rocksalt NV
functional: DFT (r2SCAN)
remark: doubtful: it includes the strain energy of another functional's geometry
ΔE relative to the WC-type structure: 203.3 meV atom⁻¹

delta′-NbN (P63/mmc)
functional: DFT (PBEsol)
remark: doubtful: it includes the strain energy of another functional's geometry
ΔE relative to the WC-type structure: 12.93 meV atom⁻¹

PW (P63/mmc)
functional: MACE-MPA-0 (machine-learned potential)
ΔE relative to the WC-type structure: -5.97 meV atom⁻¹